First-principles data

PBEsol + defect scattering theory run on TiSi₂ (Fddd), Ru substitutional on Si (RuSi), a < b < c (remark: not checked against measurements) finished: orientationally averaged specific residual resistivity (dilute limit) = 31.0 μΩ cm per at.%